compound & symmetry & theory & real part of the dielectric constant at a wavelength of 633 nm & imaginary part of the dielectric function at 633 nm \\
\hline
Ti4CuSnN2 & P-6m2 & r2SCAN & 5.9 & 20 \\